Compound  Case  Method  Remark  Result
InGaZnO4 (R3m) with Ge on 4% of the In sites (4.9×10²⁰ cm⁻³)  crystal with Ga and Zn in separate layers, periodic array of neutral dopants, at the undoped r2SCAN lattice, no spin-orbit coupling  LAK on r2SCAN geometries  the same calculation in HSE06 missed its lab check  absorption-edge blueshift of the pristine host in the rigid-band approximation (RBA) at equivalent electron doping 0.766 eV; rigid-band electron optical effective mass of the undoped host at equal carrier density 0.359 m_0; bare plasma frequency ωp of the pristine host under rigid-band n-type doping to the same carrier density 1.37 eV
InSb (F-43m) with Se replacing 3.12% of the Sb atoms (4.5×10²⁰ cm⁻³)  neutral dopants in a periodic supercell, lattice constants fixed at the undoped r2SCAN+rVV10 values, without SOC  TASK on r2SCAN geometries  the same calculation in HSE06 missed its lab check  absorption-edge blueshift of the pristine host in the rigid-band approximation (RBA) at equivalent electron doping 1.089 eV; rigid-band electron optical effective mass of the undoped host at equal carrier density 0.192 m_0; bare plasma frequency ωp of the pristine host under rigid-band n-type doping to the same carrier density 1.80 eV
GaSb (F-43m) with Ca replacing 3.12% of the Ga atoms (5.5×10²⁰ cm⁻³)  periodic array of neutral dopants, undoped r2SCAN+rVV10 lattice, site symmetry 3m, no SOC  LAK on r2SCAN geometries  the same calculation in HSE06 missed its lab check; another form is close in energy, and other methods may prefer it  increase in the optical gap ΔEg,opt (undoped host, rigid bands, equal hole density) 0.471 eV; optical m* (undoped host, RBA, same hole density p) 0.325 m_0; unscreened plasma energy Ep for an equal density of holes in the frozen band structure of the undoped crystal 1.53 eV